First-principles data

compound, symmetry, case, theory, remark, result
clean Mo(110), -, "C atom (in C2H6Si; bonded to 3 H and Si, and to Mo of the surface) of the adsorbed product of the step SiMe3* → SiMe2* + Me* (earlier: SiMe3(NMe2) dissociates at its bond to NMe2), adsorbed at a surface density of 0.89 × 10¹⁴ per cm²", r2SCAN+rVV10, the product may have lower forms, "minimum C–H bond length 1.09 Å; longest C-H bond distance 1.11 Å; d_C-Si 1.93 Å; r(C_ads–Mo_surf) 2.68 Å; height along the surface normal, measured from the adsorbate-free slab's topmost heavy atom 2.7 Å"
amorphous oxide with a metal composition of In:Ga:Zn = 10:1:1, -, "O atom (bonded to 4 In at 2.16 to 2.29 Å), melt-quench model no. 2, without defects", r2SCAN with semicore states, such values missed their lab check; a learned potential made the glass, ¹⁷O C_Q -3.36 MHz
low-density non-crystalline InGaZnO4 (mass density 4.75 g/cm³), -, "O atom (bonded to 2 In and 1 Zn; 3.20 Å from the defect) at interstitial H (charge -1; as a hydroxyl; nearest metals Ga at 2.3 Å, Zn at 2.4 Å, In at 2.6 Å, Zn at 2.9 Å and In at 3.0 Å)", HSE06 on r2SCAN geometries, "such values missed their lab check; a learned potential made the glass; metals trap two of the electrons, and in HSE06 such forms are almost never as stable as charge +1", ¹⁷O C_Q 5.59 MHz
clean W(110) surface versus an a-TiO2 surface with 4.1 OH groups per nm², -, "initial uptake of tetrakis(dimethylamido)hafnium after the inhibitor butanal (100 Pa; a layer with a one-molecule gap in each cell wherever it stays), precursor pressure of 10 Pa", transition-state theory on rev-vdW-DF2//r2SCAN+rVV10 (no better than guessing on published processes), "this method missed its lab check on sticking probabilities; first steps on ideal surfaces, not a film's selectivity; one patch of a glass that a learned potential made; this approach missed its lab check on selectivity; uptake on TiO2 is rough; uptake on W(110) may be too high", base-10 logarithm of the uptake rate on W(110) relative to TiO2 at 150 °C -7.2; base-10 logarithm of the uptake rate on W(110) relative to TiO2 at 250 °C -7.9; base-10 logarithm of the uptake rate on W(110) relative to TiO2 at 350 °C -8.3
Gd-doped antipolar orthorhombic Pbca ZrO2 with 6.25% Gd on the cation sites and 1.56% charge-compensating O vacancies on the O sites, -, "in-plane lattice fixed to the polar phase's (001) plane at +2% biaxial strain, most stable orientation of this phase, one Zr30Gd2O63 special quasirandom structure", r2SCAN+rVV10, -, average Bader charge per Gd atom 2.20 e; average Bader charge per Zr atom 2.69 e; average Bader charge per O atom -1.35 e
"indium zinc oxide (amorphous, 5 In per 1 Zn)", -, "H atom (neighbours In at 1.82 Å (which has 5 O); nearest O at 2.59 and 2.65 Å) at interstitial H (charge -1; as H on metal; nearest metals In at 1.8 Å, In at 2.6 Å, In at 2.7 Å, In at 3.0 Å and In at 3.1 Å)", HSE06 on r2SCAN geometries, "such values missed their lab check, which had only other elements; a learned potential made the glass; usually not the lowest form at this charge", nuclear quadrupole coupling constant C_Q of ²H 0.045 MHz; electric field gradient asymmetry parameter 0.11
Ir(c-CCHCHCHCH)* → Ir* + c-CCHCHCHCH* on Ir(211), -, -, optB88-vdW//rev-vdW-DF2, this method puts whole depositions too far uphill, reaction energy for separately adsorbed reactants and products 0.32 eV
fourth intermediate in the aqueous cleavage of the Si-N bond of Si(NH2)3-NHSiH3 (a cluster model of silicon nitride) by HF with HCl, -, "3 further explicit waters, etchant at 1 mol/L, its parts already together, associative path; at this point: adduct", ωB97M-V/SMD//B3LYP-D4, -, Si–N(leaving group) Wiberg bond index 0.51; IAO charge on the central Si atom 1.78 e; net atomic charge of the leaving N from IAO population analysis -0.98 e
NiSi2, Fm-3m, "free-standing 0.31 nm thick (111) film, 3 atomic layers, both faces Si-terminated and cut 0.78 Å above the next Ni layer", RPBE on rescaled r2SCAN geometries, -, DOS at E_F 0.567 states/(eV atom)
gas-phase reaction CI4 → CI3 + I, -, -, ωB97M-V//PBE0-D3(BJ), -, "bond dissociation enthalpy, ΔH_298 146.5 kJ/mol; Δ_rG (298 K, 1 bar) 101 kJ/mol; Δ_rG (500 K, 1 bar) 69 kJ/mol; Δ_rG (700 K, 1 bar) 37 kJ/mol"
compressively strained SiO2/Si(001) (1.5% biaxial), -, Si atom (bonded to 1 O at 1.65 Å and 3 Si at 2.35 to 2.54 Å; 1.4 Å from the defect's centre; 0.9 Å into the Si from the interface) at an O vacancy (charge 0; 0.4 Å into the Si from the interface) in a stack, r2SCAN ΔSCF on HSE06 geometries, atoms' shifts narrowly missed their lab check; one small model of the interface; the frozen core made Si's shifts 12% too large in test molecules, ΔE_B(Si 2p) relative to the same atom in the defect-free system -0.60 eV
amorphous In-Ga-Zn oxide (In:Ga:Zn = 1:4:1), -, "O atom (bonded to 3 Ga at 1.86 to 1.92 Å), defect-free, quenched sample 2", DFT (r2SCAN), such values missed their lab check; a learned potential made the glass, ¹⁷O C_Q 5.58 MHz; electric field gradient asymmetry parameter 0.32
"Si(111), with one H on each top Si atom", -, "etch step (*Si)3SiH + HCl(g) → (*Si)2SiHCl + *SiH (HCl breaking the Si-Si back bond), 1.15 nm² cell", rev-vdW-DF2//r2SCAN+rVV10, not checked against measurements, adsorption energy of the unreacted molecule (negative = exothermic) -0.13 eV; ΔE from the separated reactants to the product 0.02 eV
reaction CH2BrI(g) + e⁻ → CH2Br⁺(g) + I(g) + 2e⁻, -, -, B2GP-PLYP-D3(BJ)//ωB97X-D3(BJ), this method's mean absolute error is over its lab check's limit, thermochemical onset at 0 K 10.67 eV
"hydrogenated amorphous silicon carbonitride (a-SiCN:H, 39 at.% H, Si36N22C28H54 cell)", -, "reaction Si-N + HCl → Si-Cl + H-N of one molecule with one Si-N bond, a single 1.77 Å bond taken as typical, Si under attack has 3 Si–N and 1 Si–C bonds, leaving N bridges 3 Si with angles of 118° and 122° to the attacked bond", transition-state theory on r2SCAN+rVV10, "not checked against measurements; the glass is a bond-switching model; the highest of 2 saddles; the molecule is no longer intact at the start; rough, as the saddle's unstable mode wasn't resolved; no tunnelling or back reaction", "log10 prefactor (s⁻¹, incl. ZPE term, 25 °C) 12.4; log₁₀ of the elementary-step rate constant in s⁻¹ once the molecule has reached the bond, at 400 °C 6.4; log10 prefactor (s⁻¹, incl. ZPE term, 400 °C) 12.5; log₁₀ of the elementary-step rate constant in s⁻¹ once the molecule has reached the bond, at 900 °C 9.0; log10 prefactor (s⁻¹, incl. ZPE term, 900 °C) 12.5"
wurtzite Al0.75Sc0.25N with Mg on 18.8% of the cation sites and compensating vacancies on 6.25% of the N sites, -, "zero pressure, one Al27Sc12Mg9N45 SQS, single-domain state", DFT (r2SCAN), "the same calculation in r2SCAN+rVV10 missed its lab check; uncertain, as one strain is very soft", piezoelectric tensor component d33 95.7 pm/V; piezoelectric tensor component d31 -29.0 pm/V; piezoelectric tensor component d15 -2.1 pm/V
"van der Waals stack of 7 MoSe2 sheets in the order AbA, BcB, CaC, AbA, BcB, CaC, AbA", -, "registry given bottom first, anions in caps", r2SCAN+rVV10, not checked against measurements, zone-center VBM energy with the top-side vacuum level set to zero -5.302 eV; layer 1 character of the valence-band maximum (bottom layer = 1) 0.00 %; layer 2 character of the valence-band maximum (bottom layer = 1) 0.00 %; layer 3 character of the valence-band maximum (bottom layer = 1) 1 %; layer 4 character of the valence-band maximum (bottom layer = 1) 8 %; layer 5 character of the valence-band maximum (bottom layer = 1) 29 %
alpha-Al2O3, R-3c, "As on O's site, charge 0, spin 1/2, about C2 symmetry, nucleus: O with 4 Al at 1.86 to 2.05 Å, 2.74 Å from the atom with the most spin, mean of 2 alike", r2SCAN on HSE06 geometries, -, ¹⁷O NQCC 3.38 MHz; net spin within the atom's Voronoi cell 0.032 electrons
TS1 for Ga–P cleavage by HBr in the GaP cluster model Ga(OH)2(H2O)-PH2 in aqueous solution, -, "3 further explicit waters, etchant at 1 mol/L, its parts already together, a path on which the metal first binds the new group; at this point: Ga-Br forms", B3LYP-D4/C-PCM, -, interatomic distance r(Ga-P) for the bond to the departing group 2.317 Å; magnitude of the imaginary wavenumber 35 1/cm; d(Ga–Br) of the forming bond 3.286 Å; entering group–reaction centre–leaving group angle 82 °
N dangling bond (backed by three Ga) with added H near the interface of SiO2 on the polar faces of GaN, -, "depth 1.1 Å in the GaN, N-polar (000-1) face against SiO2, interface 2", HISS, one site in one model; a lower structure may be missing; not checked against measurements, "ΔE(passivation) with H2 molecules as the source or sink of atoms, for ε_F at midgap in GaN (negative values exothermic) -2.46 eV"
gas-phase ligand-exchange TS for Rh(CH2CHCH2)3 + SiCl4 → Rh(CH2CHCH2)2Cl + SiCl3CH2CHCH2, -, via the spin-singlet route, ωB97X-D3(BJ), -, distance between the Rh and C atoms of the bond being broken 2.16 Å; MBO(Rh–C) for the breaking bond 0.78; distance between the Si and Cl atoms of the bond being broken 2.08 Å; MBO(Si–Cl) for the breaking bond 1.02; bond-forming Rh···Cl distance 2.50 Å; Rh–Cl Mayer bond order (forming bond) 0.35
gas-phase reaction CH3CH2SH + Si(NH2)4 → NH3 + Si(NH2)3(SCH2CH3), -, second reactant: a molecular model of an amino group; surface modeled: silicon nitride, PW6B95-D3(BJ)//ωB97X-D3(BJ), not checked against measurements, reaction enthalpy ΔH_r (298 K) 4.5 kJ/mol
amorphous oxide with a metal composition of In:Ga:Zn = 3:2:1, -, "O atom (neighbours Ga at 1.89 Å (which has 4 O), In at 2.10 Å (5 O), In at 2.13 Å (4 O); 2.52 Å from the defect) at interstitial H (charge -1; as H on metal; nearest metals Zn at 1.8 Å, In at 1.9 Å, Ga at 2.9 Å, Zn at 3.1 Å and In at 3.1 Å)", LAK on r2SCAN geometries, such values missed their lab check; a learned potential made the glass; usually not the lowest form at this charge, ¹⁷O C_Q 5.60 MHz; electric field gradient asymmetry parameter 0.28
clean W(110), -, "reaction 2 SiC4H11O3* → SiC4H10O3* + C4H10 + SiH2O3* at a full inhibitor layer of butyltrihydroxysilane (bound by Si(nBu)(OH)3 → SiC4H11O3* + ½ H2; 5.4 per nm²), cell footprint 1.48 nm²", transition-state theory on r2SCAN+rVV10, this method missed its lab check on layers' densities and losses; other bonds change too; the products may lie far above their lowest places, base-10 logarithm of the reverse rate coefficient in s⁻¹ at 250 °C -10.3
Cu2O(100) with 5.6×10¹⁴ cm⁻² bridging OH (copper native oxide model), -, "reaction Ru(EtCp)2 → C14H17Ru* + H* (by C-H scission, and then H2O leaves to the gas; Ru(EtCp)2 = bis(ethylcyclopentadienyl)ruthenium) at a full inhibitor layer of bis(dimethylamino)dimethylsilane (bound by SiMe2(NMe2)2 + H* → SiC4H12N* + C2H7N; 1.4 per nm²), less one molecule per cell,, cell footprint 1.43 nm²", r2SCAN+rVV10, not checked against measurements, "E_TS − E(separated reactants) 0.32 eV; E_a from the adsorbed state 1.59 eV; ΔE‡ shift of the TS level by the inhibitor (inhibited − uninhibited, best site on each) -0.19 eV; ΔE_r for forming the adsorbed products from the non-interacting reactants -0.06 eV; reaction energy between isolated reactants and isolated products -0.43 eV"
gas-phase dissociation GaMe2(SiCl3)⁻ → GaMe2 + SiCl3⁻, -, -, ωB97M-V//ωB97X-D3(BJ), not checked against measurements, dissociation energy D_0 1.17 eV
gaseous CuH2, -, name: copper dihydride, ωB97M-V//ωB97X-D3(BJ), not checked against measurements; spin-contaminated, vertical ionization potential 9.87 eV
"otherwise H-covered Ge(001)-2×1, with one Sb atom as the first atom's partner in its dimer", -, "reaction Cl* + H* → HCl(g) (recombinative desorption) at neighbouring atoms of two dimers in one row (Ge-Cl and Ge-H), no H on Sb, 2.56 nm² cell", r2SCAN+rVV10, not checked against measurements, "energy change of reaction, final state = separated products 2.33 eV"
amorphous In-Ga-Zn oxide (In:Ga:Zn = 2:1:1), -, "O atom (bonded to 1 In, 1 Ga and 2 Zn; 3.27 Å from the defect) at an O vacancy (charge 0; the missing O was bonded to 1 In, 1 Ga and 1 Zn; nearest metals Ga at 1.5 Å, In at 1.9 Å, Zn at 2.5 Å, Ga at 3.4 Å and Zn at 3.5 Å)", HSE06 on r2SCAN geometries, such values missed their lab check; a learned potential made the glass, ¹⁷O C_Q 3.87 MHz
reaction Ru(CH3)Cp(CO)* → Ru(CH3)(CO)* + (Cp)* on Ru(0001), -, -, optB88-vdW//rev-vdW-DF2, this method puts whole depositions too far uphill, reaction energy for separately adsorbed reactants and products -0.69 eV
gas-phase reaction SiH2(NHtBu)2 → SiH(NHtBu)2 + H, -, -, a collision-limit estimate on ωB97M(2)//PBE0-D3(BJ), not checked against measurements, "maximum possible log10 k∞ at 200 °C, k∞ in s⁻¹ -26.5; maximum possible log10 k∞ at 300 °C, k∞ in s⁻¹ -18.9; maximum possible log10 k∞ at 400 °C, k∞ in s⁻¹ -13.6"
formation of F⁻ and neutral TiF3(thf) by DEA to TiF4(thf) in the gas phase, -, thf: tetrahydrofuran, r2SCAN-D4//ωB97X-D3(BJ), not checked against measurements, thermochemical onset at 0 K 2.58 eV